[LAK on r2SCAN geometries] low-density amorphous structure of InGaZnO4 at 4.75 grams per cubic centimetre, O atom (neighbours Ga at 1.85 Å (which has 4 O), In at 2.20 Å (4 O), In at 2.22 Å (5 O), In at 2.32 Å (4 O); 2.76 Å from the defect) at an O vacancy holding one H (charge 0; as H on metal; the missing O was bonded to 1 In, 1 Ga and 1 Zn; nearest metals In at 1.7 Å, Zn at 2.2 Å, Zn at 3.2 Å, In at 3.4 Å and Ga at 3.4 Å) (remark: not checked against measurements; a learned potential made the glass; this form is never the stable one in HSE06): Fermi contact coupling A_iso of ¹⁷O = -54.7 MHz, principal ¹⁷O hyperfine coupling constant of smallest magnitude = -46.2 MHz, ¹⁷O hyperfine principal value (intermediate in magnitude) = -46.7 MHz, ¹⁷O HFC tensor principal value of greatest magnitude = -71.4 MHz